We ran DD-PBE0+SOC on RbCsZn2P2 [P-3m1] and found that its computed band gap is 1.4 eV.

When cubic InN (+2% [110] uniaxial strain, lateral dimensions fixed) is calculated with HSEsol, the computed band gap is 0.3 eV. Experimentally, unstrained InN (zincblende, F-43m) has a band gap of 0.61 eV (direct).

We ran DSH on MgZnSSe [#160] (ε_biax = -2.4% in the (10-10) plane) and found that its computed band gap is 3.7 eV.

When TiNbN2 [#25] is calculated with HSE12s, the computed band gap is 0.0 eV.

When MgHf4Zn [#123] is calculated with DFT (PBEsol), the computed band gap is 0.0 eV.

We ran r2SCAN meta-GGA on TiV2MoSe6 [#146] (remark: doubtful) and found that its computed band gap is 0.0 eV.

When RbTl2NbSe4 [#121] is calculated with DD-RSH-CAM, the computed band gap is 3.0 eV.

We ran HISS on BaSb2O6 [#55] and found that its computed band gap is 3.9 eV.

We ran DD-RSH-CAM on 2H-SnS2 [#164] and found that its computed band gap is 2.5 eV. As measured, it has a band gap of 2.3 eV (hexagonal).

We ran HSE06 hybrid DFT on Mg3CdO4 [#65] (at p = 5 GPa) and found that its computed band gap is 4.0 eV.

We ran AM05 on Ba2CuO2F [#166] and found that its computed band gap is 2.3 eV.

We ran DFT (PBEsol) on rock-salt TiN [#225] (ε_biax = +1% in the (001) plane) and found that its computed band gap is 0.0 eV. Experimentally, unstrained TiN (rock-salt (B1), Fm-3m) has a band gap of 0 eV (a metal, no gap).